DFT results

Compound  Space group  System  Theory  Remark  Result
2H-tungsten disulfide  -  Taᵢ center  r2SCAN+rVV10 with HSE06 band edges  a lower state may be missing; a further charge may be stable  highest stable charge 2 e; lowest stable charge -1 e
nickel monosilicide (NiSi)  Pnma  C atoms dispersed at random in the lattice interstices, concentration of 12.0 per 100 lattice sites, initially placed at the site identified by a DFT search  GGA-PBEsol  the interstitials may not be on their most stable site; a cell changed shape, which a film might not allow; not fully relaxed  density of states at the Fermi level 0.34 states/(eV atom)
IGZO (InGaZnO₄)  P2/m  N_O center, Ga and Zn ordered in rows, charge +1, spin 1, on the O site with 2 Ga and 2 Zn at a mean 1.99 Å, about Cs symmetry, nucleus: Ga with 4 O at 1.87 to 2.19 Å and 1 N at 1.95 Å, 1.95 Å from the atom with the most spin  HSE  this charge is never the stable one; the isotropic part lacks core polarization  isotropic ⁶⁹Ga hyperfine coupling a -85.4 MHz; axial ⁶⁹Ga hyperfine coupling b (A∥ = a + 2b) 1.11 MHz
amorphous silicon nitride with 20 at.% incorporated H (SiN:H, simulated as Si₄₄N₆₂H₂₆)  -  one Xe atom, guest in the most stable position of one cell, its centre 2.87 Å from the nearest atom of the empty glass, nearest guest–host pair Xe–H at 2.88 Å  r2SCAN on r2SCAN+rVV10 geometries  not checked against measurements; the glass is a bond-switching model  solution energy (from the free gas, negative if bound) -0.10 eV